Simulation summary

trigonal ZrUBaO6 (space group No. 163) by r²SCAN => electrons per atom (filled shells, Zr 4d) 1.7, band centre from the valence band top (filled shells, Zr 4d) -2.65 eV, electrons per atom (filled shells, O 2p) 4.8, band centre from the valence band top (filled shells, O 2p) -1.83 eV